First-principles data

When a •N≡Si2Ga dangling bond with an added H, near the interface of Si3N4 on polar-face GaN (1.1 Å into the amorphous Si3N4 from interface 1, the Ga face, (0001), of GaN against Si3N4) is calculated with HISS (remark: one site in one model; a lower structure may be missing; a form with H as a separate proton is probably lower; not checked against measurements), the energy required to remove the H atom to a free neutral atom at fixed defect charge 0 is 4.32 eV and the binding energy (BE) relative to gas-phase atomic H (EF − E_VBM = 0 in GaN, positive means bound) is 2.75 eV.

We ran DFT-HSE06 on Zr on Si's site next to interstitial O in alpha-quartz SiO2 (space group P3221) (charge +1, spin 1/2, about C1 symmetry, nucleus: O with 1 O at 1.31 Å and 1 Si at 1.71 Å, 1.31 Å from the atom with the most spin) and found that its Np↑ − Np↓ in the atom's PAW sphere is 0.263 electrons.

We ran PBEsol ΔSCF on r2SCAN+rVV10 geometries on a surface Ir atom (bonded to H and 9 Ir, and to Si of the adsorbate; 0.2 Å above the adsorbate-free surface's top heavy atom) beside reacted SiH2(NHtBu)2 (split into C8H20N2Si (on Ir) and 2 × H (on Ir)) on clean Ir(111) surface (coverage 0.63 per nm²) (remark: its lab check passed, but had no case like this; other products may be lower) and found that its EB(Ir 4f7/2) (EF = 0, calibrated to one experimental line) is 60.57 eV and its Ir 4f7/2 core-level shift with respect to the substrate line is -0.24 eV.

We ran PBEsol ΔSCF on r2SCAN+rVV10 geometries on an F atom (in C4F5; bonded to C; F-C 1.38 Å; one of 2 alike) of reacted hexafluorobutadiene (split into C4F5 (on Hf and O) and F (on Hf)) on bare, unpassivated (-111) surface of the monoclinic polymorph of HfO2 (coverage 0.76 per nm²) (remark: not checked against measurements; other products may be lower) and found that its F 1s CLS relative to the F atom bonded to C in gas-phase C4F6, d(F–C) 1.31 Å is -2.76 eV.

When the band of the antisymmetric C-H stretch of CH3 bonded to three Mo (one mode per cell) at the reacting site after the step GaMe3 → GaMe2* + Me* on clean Mo(110) surface (1.1 nm² cell) is calculated with r2SCAN+rVV10 (remark: not checked against measurements; the product may have lower forms), the out-of-plane IR intensity per cell is 0.0 km/mol.

When gaseous Mo(CO)2(PF3) (name: dicarbonyl(trifluorophosphine)molybdenum) is calculated with binary-encounter-Bethe (BEB) theory on G0W0 levels//ωB97X-D3(BJ) (remark: not checked against measurements), the total electron ionization (EI) cross-section maximum is 18.7 Å² and the electron energy at which the ionization cross section peaks is 88 eV.

When the gas-phase dissociative ionization e⁻ + Al(OH)(Me-amd)2 → Al(Me-amd)2 + OH⁺ + 2 e⁻ (Me-amd: N,N'-dimethylacetamidinato) is calculated with ωB97M-V//ωB97X-D3(BJ) (remark: not checked against measurements), the thermochemical onset at 0 K is 18.76 eV.

When Zn on Al's site next to Zr on Al's site in α-Al2O3 (space group R-3c) (charge +1, spin 1/2, about C1 symmetry, nucleus: Al with 6 O at 1.82 to 2.00 Å, 1.86 Å from the atom with the most spin) is calculated with r2SCAN on HSE06 geometries (remark: the isotropic part lacks core polarization), the a_iso(²⁷Al) is -22.3 MHz and the b(²⁷Al) = (A∥ − A_iso)/2 is 0.85 MHz.

We ran PBEsol on r2SCAN geometries on Ag interstitial in a-La2Si2O7 (Fermi level at mid-gap) (remark: not checked against measurements; a learned potential made the glass) and found that its minimum-energy charge state q is 1 e.

When a Ga atom (bonded to 4 O; 3.02 Å from the defect) at interstitial H (charge +1; as a hydroxyl; nearest metals Ga at 2.3 Å, Ga at 2.4 Å, Ga at 2.7 Å, Ga at 3.0 Å and Ga at 3.0 Å) in amorphous phase of In-Ga-Zn-O with 1:4:1 cation stoichiometry is calculated with LAK on r2SCAN geometries (remark: such values missed their lab check; a learned potential made the glass), the ⁷¹Ga QCC (C_Q) is 12.2 MHz.

When the aqueous oxidation of the Ge-Ge bond of GeH(GeH3)(OH)-GeH3 (a cluster model of germanium) by H2O2 with F⁻ (3 further explicit waters, etchant at 1 mol/L, its parts already together, one-step oxidation) is calculated with ωB97M-V/C-PCM//B3LYP-D4 (remark: this method missed its lab check; ωB97M-V's barriers for Ge and SiGe are far above those from measured etch rates), the Gibbs free energy barrier at 25 °C (largest rise from the reactants or any preceding minimum) is 141.0 kJ/mol and the log10 of the per-bond transition state theory rate in s⁻¹ at 25 °C with 1 M preformed etchant complex is -11.9.

We ran PBEsol ΔSCF on HSE06 geometries on a Ge atom (bonded to 4 Si at 2.40 to 2.60 Å; 3.6 Å from the defect's centre; 0.9 Å into the Si0.5Ge0.5 from the interface) at a Si vacancy (charge -2; 3.5 Å into the Si0.5Ge0.5 from the interface) in a stack of fully strained Si0.5Ge0.5 epilayer on (001)-oriented silicon (remark: atoms' shifts narrowly missed their lab check; one small model of the interface) and found that its Ge 2p binding energy shift referenced to the average in the interior of defect-free Si0.5Ge0.5 is -0.71 eV, its initial-state term of the Ge 2p XPS chemical shift, measured from the mean peak position within the Si0.5Ge0.5 layer of the defect-free model is -0.65 eV and its final-state shift ΔE_fin(Ge 2p) relative to the defect-free Si0.5Ge0.5 interior mean is -0.06 eV.